Simulation summary

Crystal  Space group  System  Functional  Remark  Result
Zr5In7Ga5Sn3  I4/m  (101) surface  DFT-r2SCAN  -  γ_surf 0.78 J/m^2
CsDyS2  P6_3/mmc  -  DFT-HSE06  4f levels left out  calculated direct band gap 3.74 eV; calculated band gap with SOC 3.01 eV
F6NaNb  R-3  (0001) slab  r2SCAN+rVV10  -  IE (semilocal DFT) 11.04 eV; electron affinity (semilocal DFT) 4.87 eV
AlGeTe  P-3m1  -  DFT-HSE06  -  calculated direct band gap 1.54 eV; calculated band gap with SOC 1.19 eV